Calculated properties

At the r²SCAN level, a neutral missing In atom (VIn) in AlIn2N3 [Cmc2_1, No. 36] (In-rich) shows a formation energy before geometry optimization of 6.85 eV and a total moment difference (final − initial) of 3 μB.
According to r²SCAN, a neutral missing Ba atom (VBa) in BaSi4O9 [P-6c2, No. 188] (Ba-rich) has a formation energy before geometry optimization of 11.84 eV and a total moment difference (final − initial) of 0.0 μB.
According to r²SCAN, a neutral missing Ru atom (VRu) in Ruddlesden–Popper Ru3Sr4O10 [Cmce, No. 64] (site 8d at 0.14 0 0, Ru-rich) has a formation energy before geometry optimization of 4.64 eV and a total moment difference (final − initial) of 2 μB.
According to r2SCAN+rVV10, a neutral missing Se atom (VSe) in 1T-zirconium(IV) selenide [P-3m1, No. 164] (Se-rich) has a formation energy before geometry optimization of 3.99 eV and a total moment difference (final − initial) of 0.0 μB.
According to r²SCAN, a neutral Gd vacancy in Gd3BiO3 [C2/m] (site 4i at 0.13 0 0.9, Gd-rich) has a formation energy before geometry optimization of 5.20 eV.
According to r2SCAN+rVV10, a neutral missing Cu atom (VCu) in ZrCu2Te3 [C2/m, No. 12] (site 4i at 0.29 0 0.58, Cu-rich) has a formation energy before geometry optimization of 0.32 eV and a total moment difference (final − initial) of 0.0 μB.
According to r2SCAN+rVV10, a neutral missing S atom (VS) in In4Ba5Te4S7 [Imm2, No. 44] (site 2b at 0 0.5 0.18, S-rich) has a formation energy before geometry optimization of 3.20 eV and a total moment difference (final − initial) of 0.0 μB.
According to r²SCAN, a neutral missing Sc atom (VSc) in Sc2GeN [R-3m, No. 166] (Sc-rich) has a formation energy before geometry optimization of 4.37 eV and a total moment difference (final − initial) of 0.0 μB.